Computed values

Compound & Symmetry & Case & Method & Remark & Result & experiment \\
\hline
monoclinic AlScSi2O7 & C2 & +0.75% biaxial strain in the (100) plane & PBE & doubtful & hole mass (harmonic mean over directions) 2.529 m_e & - \\
cubic BAs & F-43m & +2.25% shear strain between [110] and [001] & r2SCAN & - & hole mass (harmonic mean over directions) 0.220 m_e; energy relative to the unstrained cell 3.410 meV/atom; shear stress 3.536 GPa & - \\
fluorite-type SrCl2 & Fm-3m & -2% biaxial strain in the (001) plane & r²SCAN+D3(BJ)-ATM & - & hole mass (harmonic mean over directions) 1.009 m_e; energy relative to the unstrained cell 6.236 meV/atom; mean in-plane stress, positive in tension -1.825 GPa & - \\
zincblende InP & - & +1.5% uniaxial strain along [110], other dimensions held & RPBE & - & hole mass (harmonic mean over directions) 0.114 m_e & unstrained InP (F-43m): hole mass = 0.4 m_e (averaged) \\
tetragonal Ti2ZrBa3O9 & P4/mmm & +3% shear strain between [110] and [001] & PBEsol & doubtful & hole mass (harmonic mean over directions) 1.248 m_e & - \\
InScO3 & P63/mmc & - & PBE & doubtful & hole mass (harmonic mean over directions) 0.713 m_e & - \\
tetragonal SnPb4Te5 & I4/mmm & - & revTPSS & - & hole mass (harmonic mean over directions) 0.135 m_e & - \\
Hg3SO6 & P3121 & - & r²SCAN+D3(BJ) & - & hole mass (harmonic mean over directions) 1.607 m_e & - \\